Compound, Space group, Method, Volume [Å³/atom]
WGeSi, I4mm, r2SCAN, 14.2